Computed values

Calculations on the (10-10) surface of Pd6Ge2Si (space group P-62m) (17.4 Å film) with GGA-PBE yield a work function of 4.63 eV. Calculations on a (010) film of FeSb2 (about 13 Å thick, with Sn for the outermost Sb) with GGA-PBE yield a work function of 4.03 eV.